First-principles data

[RPBE//rev-vdW-DF2] CHOH* on tmm-precovered Ru(0001) (2.9 tmm/nm²), 1.02 nm² cell, tmm: trimethylenemethane (remark: the same calculation in rev-vdW-DF2 missed its lab check on clean surfaces; an adsorbed state may be short-lived): formation energy E_f with respect to gaseous CH4, H2O and H2 = 3.00 eV, weakening of adsorption relative to the clean surface (positive if weaker) = 1.03 eV
[DD-r²SCAN] alpha-quartz SiO2 in P3221, Al on Si's site next to Al on Si's site, in its lowest form at each charge (remark: not checked against measurements): P_min (q = 0), lowest principal value of the elastic dipole tensor Pij (P > 0 for expansion) = -8.0 eV, second-largest principal component of the elastic dipole tensor for charge state 0 (positive if the defect expands the lattice) = 9.8 eV, maximum eigenvalue of the elastic dipole tensor Pij for q = 0 (positive = expansive) = 13.1 eV
[PBEsol ΔSCF on r²SCAN+rVV10 geometries] hydroxylated α-Al2O3(0001) surface with 15.3 bridging OH groups per nm², C atom (in C2H5Ga; bonded to 2 H, C and Ga) of the adsorbed product of the step O-H* + O-GaEt2* → (O)2GaEt* + C2H6 (earlier: GaEt3 binds at O-H and loses Et as C2H6), θ = 0.73 nm⁻² (remark: its lab check passed, but had no case like this; the product may have lower forms): C 1s BE (vs. E_vac of the adsorbate-free surface, one-point calibration to experiment) = 288.49 eV
[RPBE//rev-vdW-DF2] reaction HCOOH* → HCO* + OH* on Rh(211) precovered with 1.7 (MeCp) per nm², supercell area of 1.78 nm² (remark: the layer has a lower arrangement that the search missed): barrier height from the adsorbed reactant to the transition state = 0.49 eV
[rev-vdW-DF2//r²SCAN+rVV10] Cu(100) slab, initially bare, with S surface coverage of 15.8 atoms per square nanometre, reaction S(g) → S(surface), 1.01 nm² supercell (remark: r2SCAN+rVV10 missed its lab check; a rebuilt layer, which a real surface needn't reach): mean reaction energy between zero coverage and this coverage = -3.99 eV
[LAK on r²SCAN geometries] a-InGaZnO (In:Ga:Zn = 10:1:1), In atom (bonded to 5 O; 3.50 Å from the defect) at an O vacancy (charge +2; the missing O was bonded to 2 In and 1 Ga; nearest metals Ga at 2.1 Å, In at 2.4 Å, In at 2.4 Å, Zn at 2.9 Å and In at 3.5 Å) (remark: such values missed their lab check, which had only other elements; a learned potential made the glass; the sign means little, as η is near 1): QCC C_Q for In-115 = -157 MHz
[rev-vdW-DF2] cyclo[CH2CH2CH2CH2CH2CH2CH2CH2] adsorbed on Al/Cu-terminated θ-CuAl2(101) (remark: this method missed its lab check on binding energies): ΔG of adsorption at 200 °C and a pressure of 10 Pa, harmonic adsorbate model = 0.71 eV, ΔG of adsorption at 300 °C and a pressure of 10 Pa, harmonic adsorbate model = 0.95 eV, ΔG of adsorption at 400 °C and a pressure of 10 Pa, harmonic adsorbate model = 1.19 eV
[HSE06] a-InGaZnO (In:Ga:Zn = 1:1:4), O vacancy holding one H (charge 0; as H on metal; the missing O was bonded to 2 Ga and 2 Zn; nearest metals Ga at 1.8 Å, Zn at 1.8 Å, Zn at 2.5 Å, Ga at 2.6 Å and Zn at 3.3 Å) (remark: not checked against measurements; a learned potential made the glass; it may ionize in a larger cell): energy relative to the average of the two neighboring charge states (positive if this form is never stable) = 0.86 eV
[PBEsol on HSE06 geometries] InGaZnO4 (IGZO) in P2/m, In vacancy defect neighboring N replacing O (Vac_In–N_O), Ga and Zn ordered in rows, charge +1, spin 1/2, on the In site with 6 O at a mean 2.19 Å and the O site with 1 Ga and 3 In at a mean 2.15 Å, about C1 symmetry, nucleus: In with 6 O at 2.11 to 2.46 Å, 2.85 Å from the atom with the most spin (remark: the isotropic part lacks core polarization): indium-115 isotropic HFC constant = 150 MHz, ¹¹⁵In dipolar hyperfine coupling T (A∥ = A_iso + 2T) = 5.28 MHz
[r²SCAN] alpha-quartz GeO2 in P3121, Si on Ge's site next to Y on Ge's site, charge -1, C1 symmetry, local vibrational mode: the 6th highest of 7, in a phonon gap (remark: its lab check passed, but had no case like this; the structure may be metastable in r2SCAN): harmonic vibrational frequency = 385 cm^-1, harmonic vibrational frequency with silicon-30 substituted for the defect's silicon-28 atom = 382 cm^-1
[PBEsol on HSE06 geometries] AlN (aluminum nitride), Y replacing Al neighboring C replacing N (Y_Al–C_N), charge 0, spin 1/2, about C3v symmetry, nucleus: Al with 4 N at 1.90 to 1.92 Å, 2.73 Å from the atom with the most spin: ²⁷Al CQ = 2.83 MHz, net unpaired spin inside the atomic Voronoi polyhedron = 0.007 electrons
[r²SCAN+rVV10] pristine GaP(110) surface, etch step (*Br)(*P)GaBr2 → the surface without it + GaBr3(g) (GaBr3 leaving; once the site has reacted with 3 Br2), 1.25 nm² supercell (remark: not checked against measurements; no saddle was found): kinetic barrier = 1.14 eV, overall energy barrier, desorption included (largest energy rise from any state to any later state) = 1.14 eV
[RPBE on r²SCAN geometries] Ta4N5 in I4/m, Cd on Ta's site (remark: not checked against measurements): defect formation energy of dissolved Cd, chemical potentials fixed by bulk Cd and bulk Ta = 4.66 eV
[PBEsol] β-Si3N4(0001) with 6.0 NH2 and 6.0 NH per nm², band of the twist of CH2 bonded to two C (the higher in wavenumber of 2 such; one mode per cell) at the reacting site after the step Ru(chd)(CO)3 → Ru(chd)(CO)2* + CO (chd = 1,3-cyclohexadiene), 1.5 nm² cell (remark: such values missed their lab check in r2SCAN+rVV10; the product may have lower forms): harmonic frequency = 1201 cm^-1
[transition-state theory with Eckart tunneling on r²SCAN-D4//ωB97X-D3(BJ)] gas-phase oxidative addition of H2S to Pt(CH3)2 to form PtH(CH3)2(SH) (remark: the same calculation in ωB97M-V missed its lab check on rates; overstated, as the saddle lies below the reactants; may be far slower at low pressure): log₁₀[k∞(100 °C)/(cm³ molec⁻¹ s⁻¹)] = -9.4, log₁₀[k∞(200 °C)/(cm³ molec⁻¹ s⁻¹)] = -9.3, log₁₀[k∞(300 °C)/(cm³ molec⁻¹ s⁻¹)] = -9.3, log₁₀[k∞(400 °C)/(cm³ molec⁻¹ s⁻¹)] = -9.4
[r²SCAN] A-type lanthanum oxide, O interstitial (O_i), charge 0, at a 6-fold site of O, Ci but nearly C2h symmetry, atom: the defect's O, with 1 O and 4 La as neighbours: ωE (stiffest axis, all other atoms clamped) = 687 cm^-1, second-highest vibrational wavenumber from the single-atom partial Hessian (all other atoms frozen) = 355 cm^-1, single-atom vibrational frequency in the softest direction with all other atoms frozen = 276 cm^-1
[HSE06] Si (silicon), Ti at an interstitial site (Ti_i), charge 0, spin 1, about C3v symmetry, nucleus: Si with 4 Si at 2.35 to 2.42 Å and 1 Ti at 2.75 Å, 2.75 Å from the atom with the most spin, mean of 3 alike (remark: the ground state is unsure; the isotropic part lacks core polarization): ²⁹Si A-tensor principal component of least magnitude = 3.89 MHz, ²⁹Si A-tensor principal component of second-largest magnitude = 4.89 MHz, ²⁹Si principal hyperfine coupling constant of largest magnitude = -11.0 MHz
[r²SCAN+rVV10] Ge(111):H with one H per top Ge, etch step (*Ge)3Ge(NH2) + HF(g) → (*Ge)2GeF(NH2) + *GeH (HF breaking the Ge-Ge back bond), 1.25 nm² supercell (remark: not checked against measurements): E_ads of the reactant prior to reaction (more negative = stronger binding) = -0.67 eV, reaction energy ΔEr from the isolated reactants to the product = 0.38 eV
[PBEsol on r²SCAN geometries] RuSi in Pm-3m, Pt on Ru's site (remark: not checked against measurements; may not be converged with the cell's size): defect formation energy of dissolved Pt, chemical potentials fixed by bulk Pt and bulk Ru = 1.25 eV
[HSE06] monoclinic hafnium oxide, W replacing Hf neighboring La replacing Hf (W_Hf–La_Hf), charge -1, spin 1, about C1 symmetry, nucleus: W with 7 O at 1.97 to 2.21 Å, part of the defect and with the most spin: net unpaired spin inside the atomic Voronoi polyhedron = 1.492 electrons, s-projected spin magnetization within the atom's PAW sphere = 0.070 electrons, p-projected spin magnetization within the atom's PAW sphere = 0.006 electrons, atomic d spin population ρd (PAW sphere) = 1.418 electrons, f-electron spin density integrated over the atomic PAW sphere = 0.001 electrons
[r²SCAN] amorphous In2O3, 11 O atoms (those within 4 Å of the defect) at an O vacancy (charge +2; the missing O was bonded to 3 In; nearest metals In at 2.1 Å, In at 2.2 Å, In at 2.4 Å, In at 2.8 Å and In at 3.3 Å) (remark: not checked against measurements; a learned potential made the glass; without the cell's charged background, about 0.2 eV higher per unit of positive charge): initial-state contribution to the mean oxygen 1s binding-energy shift from the same atoms in the absence of the defect = 0.29 eV
[ωB97M-V//r²SCAN+rVV10] hydroxylated monoclinic ZrO2(-111) with 4.5 bridging OH/nm², reaction O-Hf(C5H5)(NMe2)2* + H2O → O-Hf(C5H5)(NMe2)(OH)* + HNMe2 (co-reactant's ligand exchange; following O-H* + HfCp(NMe2)3 → O-Hf(C5H5)(NMe2)2* + HNMe2; the grafted Hf is bonded to two O of the surface), 1.33 nm² supercell (remark: r2SCAN+rVV10 missed its lab check on barriers; a higher saddle may lie on the way; the barrier may be largely the molecule's release from another site; the path ends above the lowest product, and the step's own rise may be far lower): overall activation energy, largest rise from any state to a later one, with desorption included = 1.08 eV
[LAK on r²SCAN geometries] Hf-doped GaN (P63mc, 1.39% of Ga sites substituted, 6.1×10²⁰ cm⁻³), neutral dopants in a periodic supercell, undoped r2SCAN lattice parameters, without SOC (remark: the same calculation in HSE06 missed its lab check): EF relative to the VB edge = 3.647 eV, energy upshift ΔE of the fundamental absorption edge = 1.068 eV, electron Drude effective mass = 0.377 mₑ, unscreened free-carrier plasma energy = 1.49 eV
[RPBE//rev-vdW-DF2] the reaction NiCl2* → NiCl* + Cl* on Ni/Si-terminated NiSi(111) precovered with 7.8 Ni per nm², 1.16 nm² cell (remark: the barrier may be too high, as the path starts above the reactants' lowest state; the saddle has no imaginary mode on a rigid slab): activation energy of the reverse reaction from the separately adsorbed products = 0.56 eV, ETS relative to the gas-phase reactant = -3.02 eV